Simulation summary

* amorphous InGaZnO4 (a-InGaZnO4), In atom (bonded to 6 O; to 5 O without the defect; 2.58 Å from the defect) at interstitial H (charge +1; as a hydroxyl; nearest metals Zn at 2.5 Å, Zn at 2.5 Å, In at 2.6 Å, Zn at 2.7 Å and Ga at 3.1 Å): r2SCAN meta-GGA (remark: such values missed their lab check, which had only other elements; a learned potential made the glass; includes a lasting rearrangement of the glass) ¹¹⁵In quadrupole coupling C_Q (eQV_zz/h) -134 MHz, EFG asymmetry parameter η 0.15